DFT results

We ran r2SCAN+D4 on Bi2Ge3Se6 (R3m) and found that its bulk modulus is 29 GPa.